Computed values

Compound  Symmetry  Case  Method  Result
cubic antiperovskite Ca$_3$SnO  -  under biaxial strain of +1.5% in the (110) plane  DFT-HSE06  calculated bandgap 0.43 eV
Mg2InSbO6  R3  +2% uniaxial strain along [0001], other dimensions held  DFT-r2SCAN  calculated minimum direct band gap 2.972 eV